{"formula": "C", "sg": "Fd-3m", "case": "(111) surface, 12.3 Å film, hydrogen-capped", "xc": "PW91", "surface energy relative to the bulk and H2 molecules [J/m²]": -1.034}